Calculated properties

CsCl-type CsAu in Pm-3m, +1.2% uniaxial strain along [001] | SevenNet-l3i5+D3(BJ) (machine-learned potential) | E(ε) − E(0) 0.317 meV atom⁻¹ | σ (uniaxial, tension positive) 0.223 GPa
WZr2HfC4 in Cm | rev-vdW-DF2 | average DOS within approximately ±0.2 eV of the Fermi level 0.298 states/eV per atom
Pd4Y3 in R-3, at 4 GPa | DFT-PBE | computed energy gap 0.00 eV
MgSn3O4 in Cm | PBE+D3 (remark: doubtful: it includes the strain energy of another functional's geometry) | ΔEf -1.44 eV per atom